DFT (r2SCAN) run on trigonal ordered Ge0.5Sn0.5SSe (P3m1) finished: electron band mass = 0.37 m₀
DFT-LDA run on YGe2SbTe5 (P3m1), at 4 GPa finished: electron band mass = 0.16 m₀
DFT-LDA run on rhombohedral ordered CdS0.5Se0.5 (R3m) finished: electron band mass = 0.06 m₀
DFT (PBE) run on Al4N3Cl3, 2D form finished: electron band mass = 0.49 m₀
DFT (PBE) run on monoclinic ordered ZnGe0.5Si0.5N2 (Pc), -1.5% strain along [001], no Poisson relaxation finished: electron band mass = 0.26 m₀
DFT-LDA run on Si2GeO6 (C2) finished: electron band mass = 0.52 m₀
DFT (r2SCAN) run on KScHf2O6 (Amm2) (remark: doubtful) finished: electron band mass = 2.10 m₀
rev-vdW-DF2 run on orthorhombic ordered SnZr0.5Ti0.5O3 (Pmm2), ε_[010] = -3%, uniaxial (remark: doubtful) finished: electron band mass = 0.32 m₀
DFT (PBEsol) run on orthorhombic CsY2CuS4 (cesium yttrium copper sulfide) (Cmcm) finished: electron band mass = 0.68 m₀
AM05 run on tetragonal magnesium titanium trioxide (MgTiO3) (I4/mcm) (remark: doubtful) finished: electron band mass = 0.77 m₀
DFT (PBEsol) run on ZrTiO4 (Cm) (remark: doubtful) finished: electron band mass = 4.31 m₀
DFT (PBE) run on trigonal ordered ZnSe0.25Te0.75 (P3m1) finished: electron band mass = 0.11 m₀